According to MACE-MPA-0 (machine-learned potential), Sc4CoCu3 in P4/mmm (-1.2% biaxial strain in the (001) plane) has a volume per atom of 17 Å³ per atom.

At the MACE-MPA-0 (machine-learned potential) level, YCdAsO in P4/nmm shows a volume per atom of 19 Å³ per atom.

At the WC level, Pb2ZrTiO6 in P4/mmm shows a volume per atom of 13 Å³ per atom.

At the PET-OMat-S (machine-learned potential) level, Zr2TiWN4 in C2/m (-1.5% (100) biaxial strain) shows a volume per atom of 11 Å³ per atom.

According to r2SCAN+D3(BJ), N in Immm (P = 6 GPa) has a volume per atom of 13 Å³ per atom.

At the r²SCAN level, Ni3Al in Cmmm shows a volume per atom of 11 Å³ per atom.

At the MACE-MPA-0 (machine-learned potential) level, Cd3SnS2Se2 in Pmm2 shows a volume per atom of 23 Å³ per atom.

According to HISS, ReMoPSb3 in Cm has a volume per atom of 19 Å³ per atom.